Task: estimate the DFT-PBE result for a Li-on-Mg substitution (Li_Mg) in MgIn3 (Pm-3m) (1/8 substitution) (remark: doubtful).
Answer: density of states within about 0.4 eV of the Fermi level 0.429 states/eV per atom

Task: estimate the DFT (LDA) result for Hf3Co2RuB3 (Amm2) (remark: doubtful: the average over energy may be far from the value at the Fermi level itself, and can even change the other way).
Answer: density of states within about 0.4 eV of the Fermi level 0.387 states/eV per atom

Task: estimate the DFT (LDA) result for NiAl3 (C2/m).
Answer: density of states within about 0.4 eV of the Fermi level 0.357 states/eV per atom

Q: What does DFT-PBE give for a Sn-on-Al substitution (Sn_Al) in RuCoAl2 (Fm-3m) (1/16 substitution) (remark: doubtful)?
A: The density of states within about 0.4 eV of the Fermi level is 0.435 states/eV per atom.

Q: What does DFT-PBEsol give for PdNi3Ge2Si2 (Pm)?
A: The density of states within about 0.4 eV of the Fermi level is 0.302 states/eV per atom.

Q: What does DFT-r2SCAN give for Mn substituting for V in VTiSi2 (Cmmm) (1 in 8)?
A: The density of states within about 0.4 eV of the Fermi level is 0.631 states/eV per atom, the spin polarisation near the Fermi level is 0.75 %, the net spin moment of the cell is 2.88 μB and the largest spin moment on one atom is 2.949 μB.

Task: estimate the PW91 result for KGa3 (Fm-3m) (remark: doubtful).
Answer: density of states within about 0.4 eV of the Fermi level 0.292 states/eV per atom

Q: What does DFT (LDA) give for a neutral Nb-on-Pt antisite defect (Nb_Pt) (5-fold site) in NbPt2Si3 (Pmc21) (periodic cell with 24 atoms)?
A: The density of states within about 0.4 eV of the Fermi level is 0.348 states/eV per atom.

Task: estimate the DFT (LDA) result for Pd6ZnPb (P4/mmm).
Answer: density of states within about 0.4 eV of the Fermi level 0.812 states/eV per atom

Q: What does BLYP give for a La-on-Ba substitution (La_Ba) in Ba3N (P63/mcm) (1/18 substitution)?
A: The density of states within about 0.4 eV of the Fermi level is 0.724 states/eV per atom.

Q: What does DFT-r2SCAN give for NbWS2Se2 (P3m1) (remark: doubtful)?
A: The density of states within about 0.4 eV of the Fermi level is 0.366 states/eV per atom.

Q: What does DFT-PBEsol give for Al (Fm-3m)?
A: The density of states within about 0.4 eV of the Fermi level is 0.395 states/eV per atom.

Task: estimate the DFT-PBE result for a neutral Zn-on-Ni antisite defect (Zn_Ni) in L10 NiZn (periodic cell with 32 atoms).
Answer: density of states within about 0.4 eV of the Fermi level 0.403 states/eV per atom

Task: estimate the DFT-PBEsol result for a neutral Ti vacancy (site 2 of 4) in Ti7NbN8 (C2/m) (32-atom cell).
Answer: density of states within about 0.4 eV of the Fermi level 0.378 states/eV per atom

Task: estimate the revTPSS result for Ga substituting for Ge (next to 3 Ag and 6 Sc) in ScAgGe (P-62m) (1 in 9).
Answer: density of states within about 0.4 eV of the Fermi level 0.271 states/eV per atom

Task: estimate the DFT-PBEsol result for a neutral Mo-on-W antisite defect (Mo_W) in TaWMo (I4mm) (periodic cell with 27 atoms).
Answer: density of states within about 0.4 eV of the Fermi level 0.433 states/eV per atom

Task: estimate the DFT-PBE result for pyrite-type PtBi2 (Pa-3).
Answer: density of states within about 0.4 eV of the Fermi level 0.404 states/eV per atom

Q: What does optB88-vdW give for a N-on-O substitution (N_O) (site 3 of 5) in Nb3HfO8 (Immm) (1/16 substitution)?
A: The density of states within about 0.4 eV of the Fermi level is 0.226 states/eV per atom.

Q: What does DFT (LDA) give for a Cu-on-Mn substitution (Cu_Mn) in TaMnRuAl (F-43m) (x_Cu = 12.5%) (remark: doubtful)?
A: The density of states within about 0.4 eV of the Fermi level is 0.715 states/eV per atom, the spin polarisation near the Fermi level is -18.74 % and the net spin moment of the cell is 2.289 μB.

Task: estimate the DFT-r2SCAN result for VTiMo2N4 (P-3m1).
Answer: density of states within about 0.4 eV of the Fermi level 0.373 states/eV per atom

Task: estimate the rev-vdW-DF2 result for a Cl-on-S substitution (Cl_S) (site 1 of 3) in NbSnS3Se (P3m1) (x_Cl = 16.7%).
Answer: density of states within about 0.4 eV of the Fermi level 0.419 states/eV per atom

Q: What does DFT-r2SCAN give for a neutral vacancy (Vac_Ti) in Ti (Fm-3m) (periodic cell with 36 atoms)?
A: The density of states within about 0.4 eV of the Fermi level is 1.534 states/eV per atom.

Q: What does DFT-PBE give for WIrO4 (P-421m)?
A: The density of states within about 0.4 eV of the Fermi level is 0.459 states/eV per atom.

Q: What does optB88-vdW give for HfTe2 (P-3m1) (at a (0001) biaxial strain of -2%)?
A: The density of states within about 0.4 eV of the Fermi level is 0.292 states/eV per atom.